When a C self-interstitial in zinc-blende SiC (3C polytype, charge 0, spin 1, about D2d symmetry, nucleus: Si with 4 C at 1.78 to 1.89 Å, 1.78 Å from the atom with the most spin, mean of 4 alike) is calculated with hybrid DFT (HSE06), the N↑ − N↓ in the atom's Voronoi cell is 0.053 electrons, the local s-channel spin population (PAW-sphere projection) is 0.010 electrons, the integrated p spin density inside the atomic PAW sphere is 0.015 electrons and the integrated d spin density inside the atomic PAW sphere is 0.019 electrons. We ran DD-PBE0 on HSE06 geometries on the Ge-Si pair (Ge_{Si}–Si_{i}) in Si-I (charge +1, spin 1/2, about Cs symmetry, nucleus: Si with 6 Si at 2.41 to 2.53 Å, part of the defect and with the most spin) (remark: this charge is never the stable one) and found that its N↑ − N↓ in the atom's Voronoi cell is 0.215 electrons. We ran PBEsol on HSE06 geometries on C substituting for O in monoclinic HfO2 (P2_1/c, no. 14) (charge +1, spin 1/2, on the O site with 3 Hf at a mean 2.08 Å, about C1 symmetry, nucleus: Hf with 7 O at 2.05 to 2.24 Å, 3.03 Å from the atom with the most spin) and found that its N↑ − N↓ in the atom's Voronoi cell is 0.012 electrons. When the B-Ge pair (B_{Si}–Ge_{Si}) in α-quartz SiO2 (charge 0, spin 1/2, about C1 symmetry, nucleus: Si with 4 O at 1.61 to 1.62 Å, 3.65 Å from the atom with the most spin) is calculated with r2SCAN on HSE06 geometries, the N↑ − N↓ in the atom's Voronoi cell is 0.000 electrons.